First-principles data

| Compound | System | Theory | Remark | Ga 2p XPS binding energy shift vs. the mean over Ga atoms in the defect-free film [eV] |
|---|---|---|---|---|
| In-Ga-Zn oxide (amorphous, 2:1:1 metal atomic ratio) | Ga atom (neighbours O at 1.78, 1.84 and 1.89 Å; H at 1.71 Å; nearest metal Zn at 2.98 Å; 1.71 Å from the defect) at an O vacancy holding one H (charge -1; as H on metal; the missing O was bonded to 1 In and 2 Ga; nearest metals Ga at 1.9 Å, In at 2.0 Å, Ga at 2.7 Å, Zn at 3.1 Å and Zn at 3.3 Å) | r²SCAN ΔSCF | not checked against measurements; a learned potential made the glass; it may ionize in a larger cell; metals trap two of the electrons, and in HSE06 such forms are almost never as stable as charge +1; without the cell's charged background, about 0.2 eV higher per unit of positive charge | 0.21 |
| amorphous InGaZnO4 | Ga atom (with a share of the trapped electrons; neighbours O at 1.85, 1.86 and 1.93 Å; nearest metal Zn at 2.55 Å; 3.03 Å from the defect) at interstitial H (charge -1; as a hydroxyl; nearest metals Zn at 2.5 Å, Zn at 2.5 Å, Ga at 2.7 Å, In at 2.9 Å and Ga at 3.0 Å) | r²SCAN ΔSCF | not checked against measurements; a learned potential made the glass; it may ionize in a larger cell; metals trap two of the electrons, and in HSE06 such forms are almost never as stable as charge +1; without the cell's charged background, about 0.2 eV higher per unit of positive charge | -1.03 |
| In-Ga-Zn oxide (amorphous, 1:1:4 metal atomic ratio) | Ga atom (neighbours O at 1.83, 1.83 and 1.85 Å; H at 1.69 Å; nearest metal Zn at 2.91 Å; 1.69 Å from the defect) at an O vacancy holding two H (charge +2; as one H on metal and a hydroxyl; the missing O was bonded to 1 Ga and 2 Zn; nearest metals Ga at 1.8 Å, Zn at 1.9 Å, Zn at 2.9 Å, Ga at 3.3 Å and Zn at 3.4 Å) | r²SCAN ΔSCF | not checked against measurements; a learned potential made the glass; without the cell's charged background, about 0.2 eV higher per unit of positive charge | 0.52 |
| In-Ga-Zn oxide (amorphous, 2:1:2 metal atomic ratio) | Ga atom (with a share of the trapped electrons; neighbours O at 1.90, 1.94 and 1.97 Å; nearest metal In at 2.75 Å; 1.58 Å from the defect) at an O vacancy (charge 0; the missing O was bonded to 3 In and 1 Ga; nearest metals Ga at 1.6 Å, In at 1.9 Å, In at 2.4 Å, In at 2.4 Å and Ga at 3.5 Å) | r²SCAN ΔSCF | not checked against measurements; a learned potential made the glass | -0.32 |